Compound  Case  Functional  Remark  Result
Si₄₀N₄₀O₂₀ glass  substitutional bromine impurity at the nitrogen site, site average  HSE  this method missed its lab check in oxides; a learned potential made the glass; only 3 of 6 sites gave a value  vertical level above valence band (charge -1 to 0) 1.96 eV; vertical level below conduction band (charge -1 to 0) 2.74 eV
O₆₆.₆₇Hf₃₃.₃₃ glass  substitutional indium impurity at the hafnium site, site average  HSE  this method missed its lab check; a learned potential made the glass  vertical level above valence band (charge -3 to -2) 2.66 eV; vertical level below conduction band (charge -3 to -2) 2.96 eV
amorphous GeO2  interstitial N, mean over sites  HSE  this method missed its lab check; a learned potential made the glass  vertical level above valence band (charge -2 to -1) 2.06 eV; vertical level below conduction band (charge -2 to -1) 3.16 eV
O₆₂.₅Al₂₅Si₁₂.₅ glass  holes trapped by the film itself, site average  HSE  this method missed its lab check; a learned potential made the glass; HSE06 spreads holes too much in silica; only 3 of 6 sites gave a value  vertical level above valence band (charge +2 to +1) 5.04 eV; vertical level below conduction band (charge +2 to +1) 0.75 eV
O₆₆.₆₇Hf₁₆.₆₇Si₁₆.₆₇ glass  interstitial hydrogen, site average  HSE  this method missed its lab check; a learned potential made the glass  vertical level above valence band (charge -1 to 0) 0.21 eV; vertical level below conduction band (charge -1 to 0) 5.78 eV
O₆₀In₄₀ glass  interstitial nickel, site average  HSE  this method missed its lab check; a learned potential made the glass; only 2 of 6 sites gave a value  vertical level above valence band (charge +1 to +2) 1.32 eV; vertical level below conduction band (charge +1 to +2) 0.83 eV
N₅₇.₁₄Si₄₂.₈₆ glass  interstitial platinum, site average  HSE  this method missed its lab check in oxides; a learned potential made the glass; only 2 of 6 sites gave a value  vertical level above valence band (charge +3 to +2) 0.87 eV; vertical level below conduction band (charge +3 to +2) 3.28 eV
O₆₆.₆₇Si₃₃.₃₃ glass  substitutional tantalum impurity at the silicon site, site average  HSE  this method missed its lab check; a learned potential made the glass; HSE06 spreads holes too much in silica  vertical level above valence band (charge +1 to 0) 6.28 eV; vertical level below conduction band (charge +1 to 0) 1.21 eV; vertical level above valence band (charge 0 to +1) 3.00 eV; vertical level below conduction band (charge 0 to +1) 4.49 eV; vertical level above valence band (charge -1 to 0) 3.17 eV; vertical level below conduction band (charge -1 to 0) 4.32 eV